| crystal | system | functional | remark | result |
|---|---|---|---|---|
| HfO2/SiO2 on Si0.75Ge0.25(001) strained to Si | Ge atom (bonded to 3 Si at 2.41 to 2.44 Å; 2.0 Å from the defect's centre; 7.5 Å into the Si0.75Ge0.25 from the Si0.75Ge0.25/SiO2 interface at the channel's lower face) at a Si vacancy (charge -2; 7.3 Å into the Si0.75Ge0.25 from the Si0.75Ge0.25/SiO2 interface at the channel's upper face) in a stack | r2SCAN ΔSCF on HSE06 geometries | atoms' shifts narrowly missed their lab check; one small model of the interface; the alloy is an ordered stand-in; an unsure alignment; not converged with the cell's size | Ge 2p XPS chemical shift relative to the average binding energy inside defect-free Si₀.₇₅Ge₀.₂₅ -1.33 eV |
| Ge (germanium) | Bi substitutional next to a S substitutional (Bi_Ge–S_Ge), at the measured lattice, charge -1, atom: Ge with 1 S at 2.27 Å and 3 Ge at 2.42 to 2.49 Å, 2.3 Å from the defect | HSE06 ΔSCF on r2SCAN geometries | such values missed their lab check; one k-point can split like atoms by about 0.3 eV | Ge 2p core-level binding energy shift from the defect-free crystal 0.19 eV |
| alpha-quartz germania | substitutional F impurity at the O site next to a H interstitial defect (F_O–Hᵢ), charge 0, atom: Ge with 1 H at 1.49 Å and 3 O at 1.76 to 1.79 Å, 1.5 Å from the defect | r2SCAN ΔSCF | such values missed their lab check | Ge 2p core-level binding energy shift from the defect-free crystal -0.50 eV; Ge 2p initial-state CLS vs. defect-free bulk -0.41 eV; core-hole screening component of the germanium 2p XPS chemical shift vs. the defect-free crystal -0.09 eV |
| pseudomorphic Si0.5Ge0.5 on Si(001) | Ge atom (bonded to 2 Si at 2.38 to 2.39 Å and 2 Ge at 2.42 to 2.44 Å; 3.8 Å from the defect's centre; 2.1 Å into the Si0.5Ge0.5 from the interface) at a Ge vacancy (charge 0; 4.9 Å into the Si0.5Ge0.5 from the interface) in a stack | HSE06 ΔSCF | atoms' shifts narrowly missed their lab check; one small model of the interface | Ge 2p XPS chemical shift relative to the average binding energy inside defect-free Si₀.₅Ge₀.₅ -0.08 eV |